DFT results

CuAl3 [R-3m], Sn substituting for Al (site 1 of 4), 1 in 24 by DFT-HSE06 => energy of substitution 1.02 eV
Al2AgAu2Sr, (11-20) thin film, thickness: approx. 9 Å by DFT-PBEsol => length of lattice vector a 7.366 Å, lattice constant b 7.637 Å, ⟨d_NN⟩ 2.703 Å, thickness excluding van der Waals radii 6.702 Å
AgGa2AsSe2 [I-4m2], (100) surface, 8.0 Å film by DFT-r2SCAN => ⟨d_NN⟩ 2.430 Å, slab thickness between the outermost nuclei 6.803 Å, shortest interatomic distance d_min 2.309 Å
tetragonal Ir5TiMg2B2 [P4/mbm, #127], N incorporated on the B sublattice (N_B), 1 in every 8 substituted by DFT-r2SCAN => energy of substitution 3.73 eV
triclinic Zn3Cd3STe5 [P1, #1], neutral Cd-site vacancy (V_Cd) (site 1 of 3), 24-atom supercell, referenced to the pure elements by DFT-PBEsol => formation energy 2.27 eV
(001)-oriented orthorhombic PtMoTi3 surface [Cmcm, #63], thickness t = 8.8 Å by DFT-r2SCAN => ⟨d_NN⟩ 2.597 Å, slab thickness between the outermost nuclei 6.570 Å, shortest interatomic distance d_min 2.566 Å
monoclinic SnZnPSb [Cc, #9], S incorporated on the P sublattice (S_P), 1 in every 8 substituted by DFT-HSE06 => calculated largest energy gap near the Fermi level 0.431 eV, calculated HOMO-LUMO energy gap ΔE_HL 0.000 eV
(101)-oriented tetragonal PbCaBa surface [P4/nmm, #129], thickness t = 13.3 Å by DFT-r2SCAN => ionization potential 3.77 eV
tetragonal Mn2CaBaO5 [P4/mmm, #123], neutral Ca-on-Mn antisite defect (Ca_Mn), 36-atom supercell, referenced to the pure elements by DFT-r2SCAN (remark: not the ground state; doubtful) => formation energy -1.05 eV
(010)-oriented orthorhombic SiC surface [Amm2, #38], thickness t = 6.3 Å by vdW-DF3-opt2 => electron work function 4.66 eV; vs experiment: SiC (hexagonal, P63mc): work function = 4.4 eV (300 K)
tetragonal InAg2BSe4 [I-4, #82], Tl incorporated on the In sublattice (Tl_In), 1 in every 4 substituted by PET-OMat-S (machine-learned potential) => energy of substitution 0.87 eV
PdNb, (100) thin film, ~9 Å thick, indexed on the ordered crystal's axes, outermost Nb replaced by Ta by DFT-HSE06 => calculated bandgap energy 0.00 eV